Simulation summary

We ran DFT (r2SCAN) on LiMgCl2Br (010) in P21/m, monoclinic (5.6 Å thick film) and found that its electron affinity is 2.1 eV.
We ran r²SCAN+rVV10 on FrLuSe2 (11-20) in R-3m, rhombohedral (4.1 Å thick film) and found that its electron affinity is 2.1 eV.
We ran DFT (r2SCAN) on Ge3Se2Te (010) in P21/m, monoclinic (10.1 Å thick film) and found that its electron affinity is 4.3 eV.
We ran DFT (r2SCAN) on Mg4MnSTe4 (100) in I-4, tetragonal (9.8 Å thick film) and found that its electron affinity is 3.8 eV.
When Al5P2As2Sb (11-20) in R3m, rhombohedral (4.0 Å thick film) is calculated with TASK, the electron affinity is 3.1 eV.
When an atomically thin sheet of ZnTe in R-3m, rhombohedral (3-layer) is calculated with rVV10, the electron affinity is 4.6 eV. Experimentally, ZnTe (cubic, F-43m) has an electron affinity of 3.5 eV.
When CsGaBiH (11-20) in P3m1, trigonal (13.6 Å thick film) is calculated with HISS, the electron affinity is 2.3 eV.
When RbKMgH4 (100) in I4mm, tetragonal (4.1 Å thick film) is calculated with hybrid DFT (HSE06), the electron affinity is 0.6 eV.
We ran DFT (PBEsol) on In3Al2PAs4 (100) in Imm2, orthorhombic (4.1 Å thick film) and found that its electron affinity is 3.7 eV.
We ran MGGAC on Ba4AgGe (001) in C2/c, monoclinic (6.2 Å thick film) and found that its electron affinity is 2.5 eV.
When CdO (101) in I4/m, tetragonal (10.4 Å thick film) is calculated with vdW-DF3-opt2, the electron affinity is 5.1 eV.
We ran DFT (PBEsol) on CdSiN2 (010) in Pna21, orthorhombic (6.7 Å thick film) and found that its electron affinity is 4.2 eV.
We ran DFT (r2SCAN) on AgHg2BSe4 (100) in I-4, tetragonal (14.4 Å thick film) and found that its electron affinity is 5.2 eV.
When MgPb2SnSe4 (010) in C2/m, monoclinic (4.2 Å thick film) is calculated with DFT (PBEsol), the electron affinity is 3.1 eV.
We ran DFT-LDA on ordered Sn0.5Ge0.5 (10-10) in P63mc, hexagonal (d_slab = 3.7 Å, hydrogen termination) and found that its electron affinity is 3.7 eV.
We ran PBE0@PBE on a sheet of 2H-CdI2 in P-3m1 (2 layers) and found that its electron affinity is 3.3 eV.
When Rb2CaBr4 (010) in C2/m, monoclinic (10.8 Å thick film) is calculated with HISS, the electron affinity is 1.9 eV.
When L-Mg2NF (001) (5.0 Å thick film) is calculated with DFT (r2SCAN), the electron affinity is 2.1 eV.
When an atomically thin sheet of H3OBr in R3m, rhombohedral (1L nanosheet) is calculated with r²SCAN+D3(BJ) (remark: doubtful), the electron affinity is 2.1 eV.
When Rb2PdF3Br (110) in Amm2, orthorhombic (5.4 Å thick film) is calculated with vdW-DF-C09 (remark: doubtful: the cells may differ in a second way, such as a distortion that only some of them made, so their differences needn't come from the stated change), the electron affinity is 3.6 eV.
We ran HSE12 on LiCaSb (001) in Pnma, orthorhombic (4.1 Å thick film) and found that its electron affinity is 1.8 eV.
When ordered In0.5Al0.5Te (11-20) in R3m, rhombohedral (4.1 Å thick film) is calculated with BEEF-vdW, the electron affinity is 4.7 eV.
We ran DFT (r2SCAN) on an atomically thin sheet of WSeTe in Pmmn, orthorhombic (2-layer) and found that its electron affinity is 3.7 eV.
We ran WC on InGa2P3 (100) in C2, monoclinic (5.9 Å thick film) and found that its electron affinity is 4.6 eV.
We ran DFT (r2SCAN) on BaPtTeO6 (11-20) in P312, trigonal (10.5 Å thick film) (remark: doubtful: the cells may differ in a second way, such as a distortion that only some of them made, so their differences needn't come from the stated change) and found that its electron affinity is 4.6 eV.
We ran DFT (r2SCAN) on AgAlS2 (010) in Pna21, orthorhombic (7.9 Å thick film) and found that its electron affinity is 3.7 eV.
We ran DFT (r2SCAN) on BaI4 (100) in P-1, triclinic (5.7 Å thick film) and found that its electron affinity is 4.6 eV.
We ran SCAN+rVV10 on YCuO3 (010) in Pbcm, orthorhombic (6.1 Å thick film) and found that its electron affinity is 4.9 eV.
We ran hybrid DFT (HSE06) on YBO2Se (100) in Cmc21, orthorhombic (11.2 Å thick film) and found that its electron affinity is 2.0 eV.
We ran HSE06+D3 on a sheet of HfPt3Se8 in C2/m (1 layer) and found that its electron affinity is 4.4 eV.
When Cd2HgO3 (010) in Imm2, orthorhombic (16.2 Å thick film) is calculated with HLE17, the electron affinity is 6.3 eV.
When an atomically thin sheet of ordered Zr0.5Ti0.5I2 is calculated with HISS (remark: doubtful), the electron affinity is 4.0 eV.